Calculated properties

compound; symmetry; case; method; remark; result
elemental silver; Fm-3m; Ti diffusion by exchange with a vacancy, occupying the Ag lattice site, associated with a missing Ag atom; r²SCAN; -; "Bader charge of Ti (in the lowest state) 1.33 e; magnetic moment of Ti (in the lowest state) 1.41 μB; relaxation volume (in the lowest state) -5.1 Å³; shortest Ti-Ag distance (in the lowest state) 2.88 Å"
clean (001)-oriented C54 TiSi₂ surface; -; "surface Ti atom (bonded to 8 Si, and to F of the adsorbate; level with the adsorbate-free surface's top heavy atom) beside intact adsorbed CF3, coverage 0.64 × 10¹⁴ cm⁻²"; r2SCAN on r2SCAN+rVV10 geometries; "the thin slab distorts; the surface is metastable, as it has a lower form"; "Bader charge of Ti (ground state) 1.29 e; Bader charge of Ti (with the core hole, counting its charge) 0.90 e"